First-principles data

BiMoO4 [C2/c]
functional: r2SCAN
shear modulus: 66 GPa
Young's modulus: 162 GPa